Computed values

| Compound | System | Functional | Remark | Molecular adsorption energy (negative if bound) [eV] |
|---|---|---|---|---|
| bare (100) face of TiN | (1,3-cyclohexadiene)(p-cymene)ruthenium adsorbed on a full inhibitor layer of aniline (bound by aniline → C6H6N* + ½ H2; 4.5 per nm²), less one molecule per cell,, simulation cell cross-section 1.78 nm² | r2SCAN+rVV10 | not checked against measurements; its electronic state is in doubt | -0.94 |
| bare (110) face of tungsten | bis(ethylbenzene)molybdenum adsorbed on a full inhibitor layer of aniline (bound by aniline → C6H6N* + ½ H2; 2.7 per nm²), simulation cell cross-section 1.48 nm² | optB88-vdW//r2SCAN+rVV10 | not checked against measurements; a structure isn't fully relaxed | -1.17 |
| β-phase Si3N4 (0001) facet with areal densities [Si-H] = 6.0 nm⁻² and [NH] = 6.0 nm⁻² | bis(cyclopentadienyl)ruthenium adsorbed, simulation cell cross-section 1.50 nm² | ωB97M-V//r2SCAN+rVV10 | not checked against measurements | -0.75 |
| a-HfO2 (6.7 OH/nm²) | tetrakis(dimethylamido)hafnium adsorbed on a full inhibitor layer of 1,2-ethanedithiol (bound by ethanedithiol + OH* → C2H5S2* + H2O; 3.3 per nm²), simulation cell cross-section 1.19 nm² | optB88-vdW//r2SCAN+rVV10 | not checked against measurements; one patch of a glass that a learned potential made | -1.04 |
| bare Cu(111) | bis(ethylcyclopentadienyl)ruthenium adsorbed on a full inhibitor layer of 1,3-diisopropylimidazol-2-ylidene (bound by IiPr → IiPr*; 1.3 per nm²), 1.48 nm² cell | r2SCAN+rVV10 | not checked against measurements | -0.81 |
| Mo(110), with half a layer of O in threefold hollows (2×1) | tetrakis(dimethylamido)hafnium adsorbed on a full inhibitor layer of butanethiol (bound by BuSH → C4H9S* + ½ H2; 5.0 per nm²), less one molecule per cell,, 1.82 nm² cell | rev-vdW-DF2//r2SCAN+rVV10 | not checked against measurements; the reference layer relaxed to a lower form | -0.61 |
| a-SiO2 (4.1 OH/nm²) | tris(cyclopentadienyl)lanthanum adsorbed on a full inhibitor layer of (dimethylamino)trimethylsilane (bound by SiMe3(NMe2) + H* → SiC3H9* + C2H7N; 2.8 per nm²), less one molecule per cell,, simulation cell cross-section 1.45 nm² | HSE06-D3(BJ)//r2SCAN+rVV10 | not checked against measurements; one patch of a glass that a learned potential made; the slab has a lower form | -1.04 |
| bare (0001) face of ruthenium | HfCl4 adsorbed on a full inhibitor layer of imidazole (bound by imidazole → C3H3N2* + ½ H2; 4.4 per nm²), less one molecule per cell,, simulation cell cross-section 1.57 nm² | rev-vdW-DF2//r2SCAN+rVV10 | not checked against measurements | -2.33 |
| amorphous MoO3 with 4.1 OH per nm² (a model of molybdenum's native oxide), carrying the product of MoOCl4 → MoOCl3* + Cl* | H2 adsorbed, 1.46 nm² cell | HSE06-D3(BJ)//r2SCAN+rVV10 | not checked against measurements; one patch of a glass that a learned potential made; the precursor's own reaction is doubtful | -0.04 |
| Si(100)-(2×1), with one H on each dimer atom, carrying the product of Si-H* + Mo(NMe2)4 → Si-Mo(NMe2)3* + HNMe2 | H2 adsorbed, simulation cell cross-section 1.18 nm² | HSE06-D3(BJ)//r2SCAN+rVV10 | not checked against measurements; the precursor's own reaction is doubtful | -0.13 |
| amorphous Al2O3 at an OH density of 7.2 per nm² with adsorbed Ru(chd)(CO)2*, formed by loss of CO from Ru(chd)(CO)3 | H2 adsorbed, simulation cell cross-section 1.11 nm² | rev-vdW-DF2//r2SCAN+rVV10 | not checked against measurements; one patch of a glass that a learned potential made; the slab has a lower form | -0.09 |